compound	case	theory	remark	in-plane 2D polarization [pC/m]	effective charge of a metal atom over its polar displacement [e]
an NbOI2-type monolayer of NbOBr2	at +4% strain along the metal-oxygen chain axis with the other axis held, relaxed from a polar start	HSE06 on r2SCAN+rVV10 geometries	not checked against measurements	221	8.2
SnS-structured monolayer GeSe	-2% armchair strain, transverse lattice parameter fixed, optimized from a polar starting geometry	HSE06 on r2SCAN+rVV10 geometries	not checked against measurements	478	4.8
an SnS-type monolayer of SnS	relaxed from a polar start	HSE06 on r2SCAN+rVV10 geometries	not checked against measurements	341	4.3
SnS-structured monolayer GeS	+4% strain in the ZZ direction, AC lattice constant fixed, relaxed from a polar geometry	HSE06 on r2SCAN+rVV10 geometries	not checked against measurements	506	3.8
SnS-structured monolayer SnTe	+2% armchair strain, transverse lattice parameter fixed, optimized from a polar starting geometry	HSE06 on r2SCAN+rVV10 geometries	not checked against measurements	263	6.0